First-principles data

LAK on r2SCAN geometries predicts that Al-substituted 4H-SiC (P63mc, 6.25% of C atoms replaced, dopant density 3.0×10²¹ cm⁻³) (ordered array of neutral impurities on hexagonal (h) sites, 4 nearest-neighbor Si, pure host's r2SCAN lattice, local symmetry 3m, spin-orbit coupling neglected) (remark: not checked against measurements; another form is close in energy, and other methods may prefer it) has a theoretical mean energy of the second-lowest minority-spin impurity band in the gap (above the valence band edge) of 1.59 eV, a theoretical bottom of the second-lowest minority-spin impurity band in the gap (above the valence band edge) of 1.08 eV, a theoretical top of the second-lowest minority-spin impurity band in the gap (above the valence band edge) of 2.87 eV, a filling of the second-lowest minority-spin impurity band in the gap of 85 %, a share on Al of the second-lowest minority-spin impurity band in the gap of 23 % and a fraction of the second-lowest minority-spin in-gap impurity band localized on the neighbors of Al of 34 %.

HSE06 on r2SCAN geometries predicts that N-substituted 4H-SiC (P63mc, 6.25% of Si atoms replaced, dopant density 3.0×10²¹ cm⁻³) (uncharged dopants in a regular array, each on a quasi-cubic site next to 4 carbon atoms, r2SCAN lattice as before doping, mirror-only site symmetry, SOC ignored) (remark: not checked against measurements; another form is close in energy, and other methods may prefer it; the valence band edge is ill-defined) has a theoretical mean energy of the second-lowest minority-spin impurity band in the gap (above the valence band edge) of 2.30 eV, a theoretical bottom of the second-lowest minority-spin impurity band in the gap (above the valence band edge) of 1.74 eV, a theoretical top of the second-lowest minority-spin impurity band in the gap (above the valence band edge) of 2.77 eV, a filling of the second-lowest minority-spin impurity band in the gap of 0.0 %, a share on N of the second-lowest minority-spin impurity band in the gap of 40 % and a fraction of the second-lowest minority-spin in-gap impurity band localized on the neighbors of N of 28 %.

HSE06 on r2SCAN geometries gives In-substituted 4H-SiC (P63mc, 2.08% of C atoms replaced, dopant density 1.0×10²¹ cm⁻³) (ordered array of neutral impurities on hexagonal (h) sites, 4 nearest-neighbor Si, pure host's r2SCAN lattice, local symmetry 3m, spin-orbit coupling neglected) (remark: not checked against measurements; another form is close in energy, and other methods may prefer it) a theoretical mean energy of the second-lowest minority-spin impurity band in the gap (above the valence band edge) of 2.02 eV, a theoretical bottom of the second-lowest minority-spin impurity band in the gap (above the valence band edge) of 1.92 eV, a theoretical top of the second-lowest minority-spin impurity band in the gap (above the valence band edge) of 2.11 eV, a filling of the second-lowest minority-spin impurity band in the gap of 50 %, a share on In of the second-lowest minority-spin impurity band in the gap of 31 % and a fraction of the second-lowest minority-spin in-gap impurity band localized on the neighbors of In of 26 %.

TASK on r2SCAN geometries predicts that Ga-substituted 4H-SiC (P63mc, 2.78% of C atoms replaced, dopant density 1.3×10²¹ cm⁻³) (ordered array of neutral impurities on hexagonal (h) sites, 4 nearest-neighbor Si, pure host's r2SCAN lattice, local symmetry 3m, spin-orbit coupling neglected) (remark: not checked against measurements; another form is close in energy, and other methods may prefer it; the valence band edge is ill-defined) has a theoretical mean energy of the second-lowest minority-spin impurity band in the gap (above the valence band edge) of 1.04 eV, a theoretical bottom of the second-lowest minority-spin impurity band in the gap (above the valence band edge) of 0.76 eV, a theoretical top of the second-lowest minority-spin impurity band in the gap (above the valence band edge) of 1.79 eV, a filling of the second-lowest minority-spin impurity band in the gap of 81 %, a share on Ga of the second-lowest minority-spin impurity band in the gap of 32 % and a fraction of the second-lowest minority-spin in-gap impurity band localized on the neighbors of Ga of 26 %.

HSE06 on r2SCAN geometries gives Ga-doped 4H-SiC (P6₃mc, 1.56% of C sites substituted, 7.6×10²⁰ cm⁻³) (ordered array of neutral impurities on hexagonal (h) sites, 4 nearest-neighbor Si, pure host's r2SCAN lattice, local symmetry 3m, spin-orbit coupling neglected) (remark: not checked against measurements; another form is close in energy, and other methods may prefer it) a theoretical mean energy of the second-lowest minority-spin impurity band in the gap (above the valence band edge) of 1.39 eV, a theoretical bottom of the second-lowest minority-spin impurity band in the gap (above the valence band edge) of 1.25 eV, a theoretical top of the second-lowest minority-spin impurity band in the gap (above the valence band edge) of 1.76 eV, a filling of the second-lowest minority-spin impurity band in the gap of 75 %, a share on Ga of the second-lowest minority-spin impurity band in the gap of 32 % and a fraction of the second-lowest minority-spin in-gap impurity band localized on the neighbors of Ga of 27 %.

TASK on r2SCAN geometries predicts that GaN (P63mc) with Ge on 6.25% of the N sites (2.7×10²¹ cm⁻³) (periodic array of neutral dopants, at the undoped r2SCAN lattice, no spin-orbit coupling) (remark: not checked against measurements; the valence band edge is ill-defined) has a theoretical mean energy of the second-lowest minority-spin impurity band in the gap (above the valence band edge) of 1.11 eV, a theoretical bottom of the second-lowest minority-spin impurity band in the gap (above the valence band edge) of 0.83 eV, a theoretical top of the second-lowest minority-spin impurity band in the gap (above the valence band edge) of 2.39 eV, a filling of the second-lowest minority-spin impurity band in the gap of 83 %, a share on Ge of the second-lowest minority-spin impurity band in the gap of 32 % and a fraction of the second-lowest minority-spin in-gap impurity band localized on the neighbors of Ge of 27 %.

TASK on r2SCAN geometries gives 3C-SiC (F-43m) with In on 3.7% of the C sites (1.8×10²¹ cm⁻³) (periodic array of neutral dopants, at the undoped r2SCAN lattice, no spin-orbit coupling) (remark: not checked against measurements) a theoretical mean energy of the second-lowest minority-spin impurity band in the gap (above the valence band edge) of 2.13 eV, a theoretical bottom of the second-lowest minority-spin impurity band in the gap (above the valence band edge) of 1.82 eV, a theoretical top of the second-lowest minority-spin impurity band in the gap (above the valence band edge) of 2.59 eV, a filling of the second-lowest minority-spin impurity band in the gap of 74 %, a share on In of the second-lowest minority-spin impurity band in the gap of 31 % and a fraction of the second-lowest minority-spin in-gap impurity band localized on the neighbors of In of 25 %.

TASK on r2SCAN geometries predicts that the P6₃mc phase of GaN with 1.39% of its nitrogen atoms replaced by germanium (6.1×10²⁰ cm⁻³) (periodic charge-neutral doping, pristine r2SCAN lattice constants, SOC not included) (remark: not checked against measurements) has a theoretical mean energy of the second-lowest minority-spin impurity band in the gap (above the valence band edge) of 1.23 eV, a theoretical bottom of the second-lowest minority-spin impurity band in the gap (above the valence band edge) of 1.16 eV, a theoretical top of the second-lowest minority-spin impurity band in the gap (above the valence band edge) of 1.30 eV, a filling of the second-lowest minority-spin impurity band in the gap of 50 %, a share on Ge of the second-lowest minority-spin impurity band in the gap of 31 % and a fraction of the second-lowest minority-spin in-gap impurity band localized on the neighbors of Ge of 25 %.

TASK on r2SCAN geometries gives N-substituted 4H-SiC (P63mc, 2.08% of Si atoms replaced, dopant density 1.0×10²¹ cm⁻³) (ordered array of neutral impurities on hexagonal (h) sites, 4 nearest-neighbor C, pure host's r2SCAN lattice, local symmetry 3m, spin-orbit coupling neglected) (remark: not checked against measurements; another form is close in energy, and other methods may prefer it) a theoretical mean energy of the second-lowest minority-spin impurity band in the gap (above the valence band edge) of 2.32 eV, a theoretical bottom of the second-lowest minority-spin impurity band in the gap (above the valence band edge) of 2.28 eV, a theoretical top of the second-lowest minority-spin impurity band in the gap (above the valence band edge) of 2.35 eV, a filling of the second-lowest minority-spin impurity band in the gap of 0.0 %, a share on N of the second-lowest minority-spin impurity band in the gap of 29 % and a fraction of the second-lowest minority-spin in-gap impurity band localized on the neighbors of N of 33 %.

r²SCAN gives 3C-SiC (space group F-43m) with 1.56% of the C atoms replaced by Al (7.6×10²⁰ cm⁻³) (periodic charge-neutral doping, pristine r2SCAN lattice constants, SOC not included) (remark: not checked against measurements) a theoretical mean energy of the second-lowest minority-spin impurity band in the gap (above the valence band edge) of 1.44 eV, a theoretical bottom of the second-lowest minority-spin impurity band in the gap (above the valence band edge) of 1.31 eV, a theoretical top of the second-lowest minority-spin impurity band in the gap (above the valence band edge) of 1.59 eV, a filling of the second-lowest minority-spin impurity band in the gap of 52 %, a share on Al of the second-lowest minority-spin impurity band in the gap of 20 % and a fraction of the second-lowest minority-spin in-gap impurity band localized on the neighbors of Al of 30 %.

HSE06 on r2SCAN geometries predicts that 4H-SiC (P63mc) with Al on 2.08% of the C sites (1.0×10²¹ cm⁻³) (periodic array of neutral dopants, site beside 4 Si (hexagonal), at the undoped r2SCAN lattice, site symmetry 3m, no spin-orbit coupling) (remark: not checked against measurements; another form is close in energy, and other methods may prefer it; the valence band edge is ill-defined) has a theoretical mean energy of the second-lowest minority-spin impurity band in the gap (above the valence band edge) of 1.56 eV, a theoretical bottom of the second-lowest minority-spin impurity band in the gap (above the valence band edge) of 1.48 eV, a theoretical top of the second-lowest minority-spin impurity band in the gap (above the valence band edge) of 1.64 eV, a filling of the second-lowest minority-spin impurity band in the gap of 50 %, a share on Al of the second-lowest minority-spin impurity band in the gap of 21 % and a fraction of the second-lowest minority-spin in-gap impurity band localized on the neighbors of Al of 32 %.

TASK on r2SCAN geometries predicts that the 3C polytype of SiC (F-43m) with gallium substituting for 3.12% of the carbon at a dopant density of 1.5×10²¹ cm⁻³ (periodic charge-neutral doping, pristine r2SCAN lattice constants, SOC not included) (remark: not checked against measurements; the valence band edge is ill-defined) has a theoretical mean energy of the second-lowest minority-spin impurity band in the gap (above the valence band edge) of 1.21 eV, a theoretical bottom of the second-lowest minority-spin impurity band in the gap (above the valence band edge) of 1.08 eV, a theoretical top of the second-lowest minority-spin impurity band in the gap (above the valence band edge) of 1.40 eV, a filling of the second-lowest minority-spin impurity band in the gap of 52 %, a share on Ga of the second-lowest minority-spin impurity band in the gap of 30 % and a fraction of the second-lowest minority-spin in-gap impurity band localized on the neighbors of Ga of 24 %.